Calculations on MgVI4 [R-3m] (+3.6% uniaxial strain along [11-20]) with LDA yield a maximum atom-resolved spin moment of 2.979 μ_B, an energy relative to the unstrained structure of 5.945 meV atom⁻¹ and a uniaxial stress σ (positive in tension) of 1.731 GPa.
Calculations on Cs4TlI4Cl [I4] with PBEsol yield a Debye temperature (elastic) of 94.60 K.
Calculations on V4N2AsSb [P-6m2] (with the lattice vectors of Ti4N2AsSb) with HSE06 yield an average DOS within approximately ±0.2 eV of the Fermi level of 0.673 states/eV per atom.
Calculations on Sc6Ru2Li3Ag [I4mm] with r²SCAN yield a crystallographic density D_x of 4.267 g/cm3, an average distance from each atom to its closest neighbor of 2.865 Å, a length of lattice vector a of 4.621 Å, a c-axis length of 21.89 Å, an average nearest-neighbor distance around Ag (CN = 14) of 3.147 Å and an average nearest-neighbor distance around Li (CN = 14) of 3.223 Å.
With PET-OMat-S (machine-learned potential), we obtain for SrCaSn2Te3S [Pm] a v_t (polycrystal) of 1.904 km/s and a Debye temperature (elastic) of 195.5 K.
Calculations on NiZnAl [P4_2/mmc] with HSE06 yield an atomic volume of 14.8 Å³ per atom.
Calculations on Si6C3Sn2Ge [Fmm2] with PET-MAD-S 1.6 (machine-learned potential) yield a formation energy per atom of 0.40 eV atom⁻¹.
Calculations on NiAuTe [F-43m] with HSE06 yield a formation energy per atom of -0.02 eV atom⁻¹.
With HSE06, we obtain for LaIrAl3 [I4mm] an average DOS within approximately ±0.2 eV of the Fermi level of 0.519 states/eV per atom, a VRH shear modulus G of 36.38 GPa, a Hill-averaged Young's modulus of 96.68 GPa, a C11 of 139.8 GPa, a C12 of 48.98 GPa and a C13 of 81.29 GPa.
With WC, we obtain for delafossite LaCuO2 [R-3m] (+3% strain along the [11-20] axis, no transverse cell relaxation) a calculated band gap E_g of 2.33 eV.
With PBEsol, we obtain for Pb3ZnTe4 [C2/m] (remark: without LO-TO splitting) a highest optical phonon frequency at Γ of 117 cm^-1.
With BLYP, we obtain for InAuSb2 [P3m1] an average DOS within approximately ±0.2 eV of the Fermi level of 0.723 states/eV per atom and an avg. Fermi velocity v_F of 4.858 10⁵ m/s.